{"formula": "YAlO3", "sg": "I4/mcm", "xc": "r2SCAN meta-GGA", "net magnetic moment [μB per atom]": 0.00}
{"formula": "Sr2FeSbO6", "sg": "I4/m", "case": "transition: Néel", "xc": "r2SCAN+U fit to orders, mean field", "mean-field Néel temperature by the fit to orders [K]": 93}
{"formula": "Ni5Be3", "sg": "P4/mmm", "xc": "r2SCAN meta-GGA", "bulk modulus [GPa]": 207}
{"formula": "BaI2S6V3", "sg": "#150", "xc": "r2SCAN+rVV10", "bulk modulus [GPa]": 24}